monoclinic rubidium lanthanum tungstate (#12) (for T = 300 K) was studied in r2SCAN meta-GGA, where its third-order force as a percentage of the second-order force for classical thermal displacements equals 14, its four-phonon percentage of the total scattering rate of heat-carrying phonons equals 8 and its Wigner coherence term as a percentage of total κ$_{L}$ equals 12.
Within r2SCAN meta-GGA, monoclinic BaSF (#12) (for T = 300 K) is found to have a third-order force as a percentage of the second-order force for classical thermal displacements of 23, a four-phonon percentage of the total scattering rate of heat-carrying phonons of 8 and a Wigner coherence term as a percentage of total κ$_{L}$ of 4.
rhombohedral Ni$_{2}$MnGeO$_{6}$ (#146) (for T = 600 K) was studied in r2SCAN+U, where its third-order force as a percentage of the second-order force for classical thermal displacements equals 19, its four-phonon percentage of the total scattering rate of heat-carrying phonons equals 5 and its Wigner coherence term as a percentage of total κ$_{L}$ equals 8.
chalcopyrite lithium selenoindate (#122) (for T = 300 K) was studied in r2SCAN+rVV10, where its third-order force as a percentage of the second-order force for classical thermal displacements equals 23, its four-phonon percentage of the total scattering rate of heat-carrying phonons equals 18 and its Wigner coherence term as a percentage of total κ$_{L}$ equals 1.